When SrThS3 (space group Pnma, No. 62) is calculated with r2SCAN+rVV10, the conduction-band effective mass is 1.20 mₑ.
We ran r2SCAN+rVV10 on Rb2SrU2S7 (space group I4/mmm, No. 139) and found that its conduction-band effective mass is 7.00 mₑ.
When KCrP2O5S2 (space group C2, No. 5) is calculated with DFT (r2SCAN), the conduction-band effective mass is 1.70 mₑ.
We ran r2SCAN+rVV10 on Rb3SmTb2Te6 (space group C2/m) and found that its conduction-band effective mass is 0.48 mₑ.